First-principles data

HSE06 gives a defect pair of Nb replacing Hf and F replacing O in monoclinic HfO2 [P2_1/c, No. 14] (charge 0, spin 1, on the O site with 3 Hf at a mean 2.08 Å, about C1 symmetry, nucleus: O with 3 Hf at 2.13 to 2.21 Å and 1 Nb at 2.20 Å, 2.2 Å from the atom with the most spin) a ¹⁷O isotropic hyperfine coupling constant of 1.27 MHz, a ¹⁷O dipolar hyperfine coupling T (A∥ = a_iso + 2T) of -1.80 MHz, an oxygen-17 quadrupole coupling constant (QCC) of -0.78 MHz, a ηQ of 0.23, a local spin population from Voronoi analysis of 0.065 electrons and a p-projected spin magnetization within the atom's PAW sphere of 0.014 electrons.

LAK on r2SCAN geometries predicts that an O atom (bonded to 3 Ga; 2.85 Å from the defect) at an O vacancy (charge 0; the missing O was bonded to 3 Ga; nearest metals Ga at 1.6 Å, Ga at 1.8 Å, Ga at 2.1 Å, Ga at 3.1 Å and Ga at 3.3 Å) in amorphous Ga2O3 (remark: such values missed their lab check; a learned potential made the glass) has a C_Q(¹⁷O) of 4.11 MHz.

LDA on r2SCAN+rVV10 geometries gives the short-circuited TiN(111)/Pca2_1-Hf0.5Zr0.5O2(001)/TiN(111) heterostructure with each electrode terminated by its Ti plane (8 cation planes thick, ordered alloy, rock-salt TiN strained to fit the film, abrupt single-domain model, polarization counted from cubic fluorite, with Sc in place of all the outermost cations and 1/2 O removed for each outermost cation at its top interface, polarized away from the top interface) (remark: not checked against measurements; the film became distorted at an interface; the reference film became distorted at an interface) a top-contact Schottky barrier for electrons minus that of the stoichiometric contact of 0.96 eV.

HSE06 predicts that Mn on C's site in 4H-SiC [P63mc] (4H polytype, quasi-cubic (k) C site, charge +1, 2 unpaired electrons, Mn relaxed off the site, like an interstitial beside a vacancy) (remark: from a small supercell, whose images affect the defect strongly) has a 4th shortest Mn···Si contact distance among Si atoms adjacent to Mn or to its initial position of 2.71 Å and a k_stretch(Mn–Si) for the 4th closest Si to Mn among those adjacent to it or to its initial site of -0.3 eV/Å².

ωB97M-V//r2SCAN+rVV10 predicts that the reaction O-H* + O-Co(iPr-amd)* → (O)2Co* + HiPr-amd (later ligand exchange; following O-H* + Co(iPr-amd)2 → O-Co(iPr-amd)* + HiPr-amd; the grafted Co is bonded to one O of the surface; iPr-amd = N,N'-diisopropylacetamidinato) on a-SiO2 surface, OH coverage 4.1 nm⁻² (slab model with a 1.45 nm² lateral cell) (remark: not checked against measurements; may be largely strain; one patch of a glass that a learned potential made; the reference surface isn't in its lowest form) has an energy cost of desorbing the gaseous product from the surface of 2.36 eV.

rev-vdW-DF2 gives the H-transfer step from adsorbed NH2NH to the Ir(100) surface, NH2NH* → NH2N* + H* (remark: this method missed its lab check) an Ea from the adsorbed reactant of 1.11 eV.

rev-vdW-DF2 predicts that the reaction AlH2(N(CH3)2)* → AlH2* + N(CH3)2* on Al/Cu-terminated θ-CuAl2(101) has an Al-N bond length in the transition state (breaking bond) of 3.10 Å, an abs(ν_imag) at the TS, rigid slab of 158 cm⁻¹, a net Bader charge of the adsorbate at the transition state of -0.48 e and an E_ZPE(TS) − E_ZPE(IS) of -0.06 eV.

harmonic transition-state theory on r2SCAN+rVV10//rev-vdW-DF2 gives cyclo[CCHCH2CHCCHCH2CH]* → cyclo[CCCH2CHCCHCH2CH]* + H* on Pt(111) (remark: the same calculation in rev-vdW-DF2 missed its lab check on barriers) a log10 of the forward rate coefficient in s⁻¹ at 200 °C of 4.4, a log10 of the forward rate coefficient in s⁻¹ at 300 °C of 6.0, a log10 of the forward rate coefficient in s⁻¹ at 400 °C of 7.1 and a log10 kb (s⁻¹ per site, unit coverages) at 300 °C of 4.9.

r2SCAN ΔSCF on r2SCAN+rVV10 geometries gives a C atom (bonded to 3 H and C; one of 4 alike) of intact adsorbed Hf(NEtMe)4 on bare Mo(110) surface (θ = 0.65 nm⁻²) (remark: not checked against measurements; a charge-transfer final state, so the main line may lie higher) a core-level C 1s binding-energy shift (relative to C bonded to 3 H and C in gaseous Hf(NEtMe)4, after adding the adsorbate-free surface's work function) of -0.03 eV and a final-state (screening) part of the C 1s shift (relative to C bonded to 3 H and C in gaseous Hf(NEtMe)4, after adding the adsorbate-free surface's work function) of -1.70 eV.

optB88-vdW//rev-vdW-DF2 gives the reaction SiH3Cl* → SiH3* + Cl* on Ni/Si-terminated NiSi(111) precovered with 2.6 PF3 per nm² (1.16 nm² cell) (remark: the same calculation in rev-vdW-DF2 missed its lab check on clean surfaces' barriers; any barrier to entering the layer is left out) a transition-state energy referenced to the vapour-phase reactant of 0.16 eV.

rev-vdW-DF2 with HSE06 band edges gives Ru in an interstitial position in rhombohedral Bi2Te3 (chemical potentials referenced to the elemental phases) (remark: a lower state may be missing; not checked against measurements) a formation energy ΔEf with the Fermi level at the center of the bandgap of 1.65 eV and a favored charge state for the Fermi level at the gap center of 2 e.

r2SCAN gives Na interstitial in a-Ru70Ta30 (geometry-optimized from the largest cavities, site average) (remark: a learned potential made the glass) an atoms-in-molecules (AIM) charge on Na in its relaxed site of 0.72 e, a Bader volume of Na at its equilibrium site of 6.5 Å^3, a μ(Na) at the equilibrium site of 0 μ_B and a nearest-neighbor distance of Na in the relaxed structure of 2.57 Å.

r2SCAN predicts that monoclinic (P21/c) HfO2 with Ca on 6.25% of the cation sites and compensating vacancies on 3.12% of the O sites (clamped to the polar phase's (001) plane at -2% biaxial strain, in its own lowest orientation, one quasi-random Hf30Ca2O62 cell) (remark: not checked against measurements) has a longest pseudocubic lattice constant of 5.390 Å.

rev-vdW-DF2//r2SCAN+rVV10 predicts that the reaction O-H* + (O)2GaEt* → (O)3Ga* + C2H6 (later ligand exchange; following O-H* + GaEt3 → O-GaEt2* + C2H6 and then O-H* + O-GaEt2* → (O)2GaEt* + C2H6; the grafted Ga is bonded to two O and one OH of the surface) on hydroxylated α-Al2O3(0001), with 15.3 bridging OH per nm² (simulation box cross-sectional area: 1.37 nm2) (remark: r2SCAN+rVV10 missed its lab check on barriers) has an Ea of 1.53 eV and an activation barrier for the reverse reaction, starting from the adsorbed products of 1.22 eV.

RPBE//rev-vdW-DF2 gives the decomposition of surface-bound Rh(CH3C(O)CHC(CH2)O)(acac) to adsorbed rhodium mono(acetylacetonate) and adsorbed CH3C(O)CHC(CH2)O on the rhodium (100) surface (acac: acetylacetonate) (remark: this method puts whole depositions too far uphill) an energy of reaction with all species adsorbed separately of -0.03 eV.

r2SCAN+rVV10 predicts that the reaction OH* + H* → H2O(g) (recombinative desorption) at an adatom and the nearest rest atom (N-H and In-OH) on otherwise H-capped (2×2) InN(0001) bearing adatoms of nitrogen (slab model with a 1.30 nm² lateral cell) (remark: not checked against measurements) has a ΔE(ads. products), pre-desorption reaction energy of 2.43 eV.

HSE06 on r2SCAN geometries predicts that an H atom (neighbours Ga at 1.57 Å (which has 3 O); nearest O at 2.39 and 2.50 Å) at interstitial H (charge -1; as H on metal; nearest metals Ga at 1.6 Å, Ga at 2.2 Å, Ga at 2.6 Å, In at 2.8 Å and Ga at 3.1 Å) in amorphous In-Ga-O with In:Ga = 1:2 (remark: such values missed their lab check, which had only other elements; a learned potential made the glass; usually not the lowest form at this charge) has a C_Q (e²qQ/h) of ²H of 0.075 MHz and an asymmetry parameter η of the electric field gradient tensor of 0.22.

r2SCAN+rVV10 predicts that an isolated slab with 12 metal-atom layers built from bulk ferroelectric Pca21 ZrO2 in the (001) orientation (c-axis polarization, per 27 Å² cell: 1 extra OH⁻ on the positive side, 1 extra H⁺ on the negative side) (remark: not checked against measurements; rough, as the bare film leaves this phase) has a formation energy per pair of surface charges from the clean film and H2O (negative when energetically favoured) of -1.664 eV.

HSE06 on r2SCAN+rVV10 geometries predicts that 4L GaS (AbbA/BccB/CbbC/BaaB) (stacking order: bottom → top, anions: uppercase) (remark: not checked against measurements) has a ⟨φ⟩_2 − ⟨φ⟩_1 (layer averages of the electrostatic potential at the atoms, numbered from the lowest layer) of 0.4 mV, a ⟨φ⟩_3 − ⟨φ⟩_2 (layer averages of the electrostatic potential at the atoms, numbered from the lowest layer) of 0.0 mV and a ⟨φ⟩_4 − ⟨φ⟩_3 (layer averages of the electrostatic potential at the atoms, numbered from the lowest layer) of -14.2 mV.

ωB97X-D3(BJ) gives the transition state of the gas-phase protolysis Rh(EtCp)(cod) + HCOOH → Rh(HCOO)(cod) + EtCpH (singlet path; EtCpH: 1-ethylcyclopentadiene, cod: 1,5-cyclooctadiene) an imaginary frequency magnitude of 1487 cm⁻¹ and a Hirshfeld charge of the first reactant fragment of 0.10 e.

r2SCAN predicts that a Zn atom (bonded to 4 O; 3.86 Å from the defect) at interstitial H (charge +1; as a hydroxyl; nearest metals In at 2.6 Å, In at 2.7 Å, In at 2.8 Å, In at 2.9 Å and Ga at 3.1 Å) in amorphous In-Ga-Zn oxide (In:Ga:Zn = 4:2:3) (remark: such values missed their lab check; a learned potential made the glass) has a nuclear quadrupole coupling constant C_Q of ⁶⁷Zn of 9.0 MHz and an asymmetry parameter η of the electric field gradient tensor of 0.56.

PBEsol predicts that the band of the Al-O stretch of OH bonded to Al (mixed with the Al-O stretch of O bonded to Al, Ga and Zn; the higher in wavenumber of 2 such; one mode per cell) at the reacting site after the step O-AlMe(OiPr)* + H2O → O-Al(OH)(OiPr)* + CH4 (earlier: AlMe2(OiPr) monomer binds at O-H and loses Me as CH4) on a-InGaZnO4 surface at a coverage of 6.9 OH/nm² (computational cell 1.2 nm² in area) (remark: not checked against measurements; one small patch, and a learned potential made the glass; the product may have lower forms) has an IIR per cell (E ⊥ surface) of 110 km/mol.

HSE06+D3(BJ) gives a near-interface V_S–H defect in an a-Al2O3/ML MoS2 stack (at a depth of 1.5 Å in single-layer MoS2 from interface 1) (remark: one site in one model; this method missed its lab check) a Fermi-contact term A_iso for Mo-95, atom of highest spin density, q = 0 of 49.8 MHz.

HSE06-D3(BJ)//r2SCAN+rVV10 gives the ligand transfer O* + SOBr2 → O-SOBr* + Br*, which hands Br to a top Mg atom (originally bonded to 5 O) on adsorbate-free MgO(100) (periodic surface cell, 1.41 nm² in area) (remark: not checked against measurements; the ligand ends on another atom) an E(TS) − E(adsorbed state) of 0.56 eV, an apparent activation barrier relative to the separated reactants of -0.78 eV and a reverse barrier (from the adsorbed state) of 1.37 eV.

HSE06 predicts that oxygen vacancy with incorporated hydrogen near the interface between amorphous La2O3 and the amorphous SiO2 beneath it (a-La2O3 side of interface 1, d = 0.5 Å) (remark: one site in one model; this method missed its lab check) has a Fermi-contact term A_iso for Si-29, atom of highest spin density, q = 0 of -457.5 MHz.

r2SCAN predicts that HfB2 [P6/mmm] (AlB2-type structure, in shear on (10-10) along [-12-10], other stresses relaxed) has a true stress in shear at 19.9% strain of 41.6 GPa, a true stress in shear at 21% strain of 41.6 GPa, a true stress in shear at 21.9% strain of 41.1 GPa, a true stress in shear at 22.8% strain of 39.8 GPa and a true stress in shear at 24.5% strain of 35.7 GPa.

optB88-vdW//rev-vdW-DF2 predicts that the SiH2Cl2* → SiHCl2* + H* step on CsCl-type RuSi(110) with Ru/Si termination and a CO precoverage of 6.2 nm⁻² (slab area 0.97 × 10⁻¹⁴ cm² per cell) (remark: the same calculation in rev-vdW-DF2 missed its lab check on clean surfaces' barriers) has an Ea from the adsorbed reactant of 0.64 eV, a reverse activation energy relative to the separately adsorbed products of 0.95 eV, a transition-state energy referenced to the vapour-phase reactant of -0.35 eV and a ΔΔE_TS (covered − clean, each vs. gas phase) of 0.88 eV.

binary-encounter-Bethe (BEB) theory on G0W0 levels//ωB97X-D3(BJ) gives gaseous Ir(NMe2)2 (name: bis(dimethylamido)iridium) (remark: not checked against measurements) an electron-impact TICS at 50 eV of 25.1 Å², an electron-impact TICS at 70 eV of 26.1 Å², an electron-impact TICS at 100 eV of 25.1 Å², an electron-impact TICS at 200 eV of 19.8 Å², an electron-impact TICS at 500 eV of 11.6 Å² and an electron-impact TICS at 1000 eV of 6.99 Å².

CCSD(T)//ωB97X-D3(BJ) gives the gas-phase dissociation NbCl4(NCO) → NbCl4 + NCO (remark: not checked against measurements; some of this molecule's thresholds have a large triples correction) a bond dissociation energy at 0 K of 3.22 eV.

LDA gives rock salt AlN with Be on 4.17% of the cation sites and Ge on 4.17% of the cation sites (stress-free, one quasi-random Al44Be2Ge2N48 cell) (remark: not checked against measurements) a unit-cell edge length a of 4.011 Å.

r2SCAN+rVV10 gives Zr(NEtMe)4 adsorbed on bare Si0.5Ge0.5(100), with buckled dimers (p(2×2)) (coverage 0.41 per nm², intact) (remark: partly dissociated, with a bond stretched by over 18%; one random arrangement of the alloy) a shortest Zr_ads–Ge_surf bond distance of 3.06 Å, a shortest N_ads–Si_surf bond distance of 1.85 Å, a largest adsorption-induced change in Zr-N bond length of 0.397 Å, a largest adsorption-induced change in C-N bond length of 0.047 Å and a largest C-C bond length change, adsorbed minus free molecule of -0.018 Å.

LAK on r2SCAN geometries gives P63mc GaN containing 1.2×10²¹ cm⁻³ of Y_Ga substitutional defects (2.78% of Ga sites) (periodic charge-neutral doping, pristine r2SCAN lattice constants, SOC not included) (remark: not checked against measurements) a conduction band velocity normalized to the undoped band's at the level one electron per dopant would reach (corrected for the dopant array's band folding) of 0.99, a spectral weight of the unfolded conduction band at the hypothetical EF for n = N_dopant of 96 %, a contribution of yttrium orbitals to the conduction band at the hypothetical Fermi surface for one electron per dopant of 1.2 % and a host CB weight on the substitution site before doping (at EF for one electron per dopant) of 1.0 %.